Neutral Ru on the Os site in OsRuAl₄ in C2/m, monoclinic (36-atom cell, from the pure elements) was studied in LAK (remark: doubtful: it includes the strain energy of another functional's geometry), where its E_form equals -0.30 eV.